Simulation summary

A Ga substitutional on Sn (Ga_Sn) in rutile tin dioxide [P4_2/mnm, no. 136] (charge +1, spin 1, about C2v symmetry, nucleus: Sn with 6 O at 2.05 to 2.09 Å, 3.57 Å from the atom with the most spin, mean of 4 alike) was studied in r2SCAN on HSE06 geometries (remark: the isotropic part lacks core polarization), where its isotropic ¹¹⁹Sn hyperfine coupling constant A_iso equals 19.3 MHz and its axial component b of the tin-119 hyperfine tensor (A∥ = A_iso + 2b) equals -0.54 MHz.